Calculated properties

In4B2As3P3 (space group P1); PBE+D4 (remark: doubtful: it includes the strain energy of another functional's geometry); enthalpy of mixing ΔH_mix from the Imm2 end members In2BAs3 and In2BP3 -20.70 meV/atom